First-principles data

When Nb on Hf's site next to interstitial F in monoclinic HfO2 (space group P21/c) (charge +1, spin 1/2, about C1 symmetry, nucleus: Hf with 7 O at 2.05 to 2.26 Å, 3.01 Å from the atom with the most spin) is calculated with DFT-HSE06 (remark: the isotropic part lacks core polarization), the A_iso(¹⁷⁷Hf) is -6.60 MHz and the ¹⁷⁷Hf anisotropic hyperfine parameter b (A∥ = a + 2b) is -0.28 MHz.